With RPBE//r2SCAN+rVV10, we obtain for the removal of one surface atom as H2O(g) on initially adsorbate-free monoclinic ZrO2(-111) after uptake of 10.5 HBr per nm² (surface area of 1.33 nm² per cell) (remark: not checked against measurements; a rebuilt layer, which a real surface needn't reach; an upper bound) a removal energy at the easiest site found, with any ligands taken from the surface of 0.62 eV.